Simulation summary

formula	symmetry	method	remark	result
Fm-3m HgF2(100) on I-4 Cu2ZnGeTe4(001)	-	r²SCAN+rVV10 with HSE06 band edges	-	ΔE$_{v}$ (film relative to the substrate) -2.26 eV; ΔE$_{c}$ (film relative to the substrate) -0.169 eV
Na (100) [Im$\bar{3}$m] on top of Pt$_{2}$Si (100) [I4/mmm]	-	r²SCAN+rVV10	-	work of interfacial separation 1.81 J m⁻²; minimum atom–atom distance between film and substrate 2.79 angstrom; work function of the film minus that of the substrate -2.65 eV
BeO (10$\bar{1}$0) [P6$_{3}$mc]/TaBO$_{4}$ (110) [I4$_{1}$/amd] heterostructure	-	r²SCAN+rVV10 with HSE06 band edges	-	ΔE$_{v}$ (film relative to the substrate) 2.11 eV; ΔE$_{c}$ (film relative to the substrate) 6.41 eV
LaSe (100) [Fm$\bar{3}$m] on top of Cu$_{6}$Sn$_{5}$ (110) [C2/c]	-	r²SCAN+rVV10	-	work of interfacial separation 1.45 J m⁻²; minimum atom–atom distance between film and substrate 2.95 angstrom; work function of the film minus that of the substrate -2.12 eV
LiNbO$_{2}$ (0001) [P6$_{3}$/mmc] on top of Cu$_{2}$O (111) [Pn$\bar{3}$m]	-	r²SCAN+rVV10	-	work of interfacial separation 0.939 J m⁻²; minimum atom–atom distance between film and substrate 2.08 angstrom; interface dipole barrier -2.74 eV
P63/mmc Hf2S(0001) on Pnnm OsP2(010)	-	r²SCAN+rVV10	this method failed a lab check: work of separation	work of interfacial separation 3.86 J m⁻²
Cmcm ScGe(111) on P63/mmc Ru(0001)	-	r²SCAN+rVV10	-	work of interfacial separation 3.57 J m⁻²; minimum atom–atom distance between film and substrate 2.39 angstrom; work function of the film minus that of the substrate -0.982 eV
LiC (011) [Immm] on top of HfZrO$_{4}$ (001) [P2$_{1}$] [ferroelectric hafnia (100)]	-	r²SCAN+rVV10	-	work of interfacial separation 1.22 J m⁻²; minimum atom–atom distance between film and substrate 1.81 angstrom; interface dipole barrier -1.64 eV
SrCa$_{2}$O$_{3}$	P$\bar{3}$m1	r2SCAN	-	average volume per atom 14.9 Å³ per atom
Pnma SrHfO3(001) on Cmce P(010)	-	r²SCAN+rVV10 with HSE06 band edges	-	ΔE$_{v}$ (film relative to the substrate) -2.79 eV; ΔE$_{c}$ (film relative to the substrate) 2.56 eV
PtAs$_{2}$ (100) [Pa$\bar{3}$]/KF (100) [Fm$\bar{3}$m] heterostructure	-	r²SCAN+rVV10 with HSE06 band edges	-	ΔE$_{v}$ (film relative to the substrate) 2.49 eV
GeO$_{2}$ (100) [P4$_{2}$/mnm] on top of TiO$_{2}$ (100) [P4$_{2}$/mnm]	-	r²SCAN+rVV10	-	work of interfacial separation 2.66 J m⁻²; minimum atom–atom distance between film and substrate 1.89 angstrom; interface dipole barrier 0.965 eV
Ge$_{2}$Sb$_{2}$Te$_{5}$ (0001) [P$\bar{3}$m1] on top of HfO$_{2}$ (001) [P4$_{2}$/nmc], coincidence cell 2	-	r²SCAN+rVV10	-	work of interfacial separation 0.325 J m⁻²; minimum atom–atom distance between film and substrate 3.25 angstrom; interface dipole barrier -0.422 eV
Ti$_{3}$AlC$_{4}$	Pm$\bar{3}$m	r2SCAN	-	density 4.52 g/cm3; signed distance to the hull of all other phases (positive above) 233 meV atom⁻¹; E$_{coh}$ 6.56 eV atom⁻¹; total DOS at the Fermi energy 0.35 per eV per atom
Au (111) [Fm$\bar{3}$m] on top of Nd$_{2}$O$_{3}$ (0001) [P$\bar{3}$m1]	-	r²SCAN+rVV10	this method failed a lab check: work of separation	work of interfacial separation 0.791 J m⁻²
GaN with an a-Al$_{0.6}$B$_{0.4}$O$_{0.6}$N$_{0.6}$ overlayer	-	r²SCAN with hybrid band edges	a learned potential made the glass; this method failed a lab check: barrier for electrons	ΔE$_{c}$ (insulator relative to the semiconductor) 2.62 eV
a-SiO$_{2}$–Nb$_{3}$Fe interface	-	r2SCAN	a learned potential made the glass	EWF 3.96 eV; Φ$_{m}$,vac (separated metal slab) 3.75 eV; unrelaxed interfacial separation energy per unit area 2.10 J m⁻²
Co (100) [Fm$\bar{3}$m] on top of AlP (100) [F$\bar{4}$3m]	-	r²SCAN+rVV10	-	minimum atom–atom distance between film and substrate 2.24 angstrom; interface dipole barrier -1.92 eV
LuNbO$_{4}$ (110) [C2/c] on top of CaTe (100) [Fm$\bar{3}$m]	-	r²SCAN+rVV10	-	work of interfacial separation 0.915 J m⁻²; minimum atom–atom distance between film and substrate 2.32 angstrom; interface dipole barrier -1.28 eV
SrMg$_{2}$Bi$_{2}$ (0001) [P$\bar{3}$m1]/SiO$_{2}$ (01$\bar{1}$1) [P3$_{2}$21] heterostructure, coincidence cell 2	-	r²SCAN+rVV10 with HSE06 band edges	-	ΔE$_{v}$ (film relative to the substrate) 5.31 eV; ΔE$_{c}$ (film relative to the substrate) -1.99 eV
P63mc ZnO(11-20) on F-43m GaP(110), fit 2	-	r²SCAN+rVV10	-	work of interfacial separation 0.849 J m⁻²; minimum atom–atom distance between film and substrate 1.69 angstrom; interface dipole barrier -0.678 eV
SrZn$_{2}$As$_{2}$ (0001) [P$\bar{3}$m1]/InP (111)A [F$\bar{4}$3m] heterostructure, coincidence cell 2	-	r²SCAN+rVV10 with HSE06 band edges	-	ΔE$_{v}$ (film relative to the substrate) 0.673 eV; ΔE$_{c}$ (film relative to the substrate) 0.378 eV
Li$_{2}$Se (110) [Fm$\bar{3}$m]/InP (110) [F$\bar{4}$3m] heterostructure	-	r²SCAN+rVV10 with HSE06 band edges	-	ΔE$_{v}$ (film relative to the substrate) -0.967 eV; ΔE$_{c}$ (film relative to the substrate) 1.33 eV
Ga2GeTe	I-42d	r2SCAN	-	heat of formation -0.24 eV atom⁻¹
P6/mmm YSi2(10-10) on P-4m2 AlGaAs2(001) [zincblende (100)]	-	r²SCAN+rVV10	-	minimum atom–atom distance between film and substrate 2.50 angstrom; interface dipole barrier -0.333 eV
Au (110) [Fm$\bar{3}$m] on top of GaAs (110) [F$\bar{4}$3m]	-	r²SCAN+rVV10	-	minimum atom–atom distance between film and substrate 2.49 angstrom; interface dipole barrier 0.419 eV
CuAlTe$_{2}$ (110) [I$\bar{4}$2d]/MgS (100) [Fm$\bar{3}$m] heterostructure	-	r²SCAN+rVV10 with HSE06 band edges	-	ΔE$_{v}$ (film relative to the substrate) 2.02 eV; ΔE$_{c}$ (film relative to the substrate) 0.301 eV
R-3m Ti5Al2C3(0001) on P21/m HfSe3(001)	-	r²SCAN+rVV10	-	minimum atom–atom distance between film and substrate 2.44 angstrom; interface dipole barrier 0.0501 eV
a-HfO$_{2}$–Sn$_{3}$Ta interface	-	r2SCAN	a learned potential made the glass	Φ$_{m}$,vac (separated metal slab) 4.31 eV; unrelaxed interfacial separation energy per unit area 0.597 J m⁻²
Be (0001) [P6$_{3}$/mmc] on top of Mg$_{4}$Nb$_{2}$O$_{9}$ (0001) [P$\bar{3}$c1]	-	r²SCAN+rVV10	-	minimum atom–atom distance between film and substrate 2.70 angstrom; interface dipole barrier 0.271 eV
Pm-3m SmRh(111) on R-3m YOF(0001)	-	r²SCAN+rVV10	this method failed a lab check: work of separation	work of interfacial separation 0.774 J m⁻²
P63/mmc Mo2GaC(0001) on Cmc21 Zn2PN3(100)	-	r²SCAN+rVV10 with HSE06 band edges	this method failed a lab check: a barrier's change between two metals on one substrate	barrier height Φ$_{Bn}$ 1.99 eV; barrier height Φ$_{Bp}$ 2.22 eV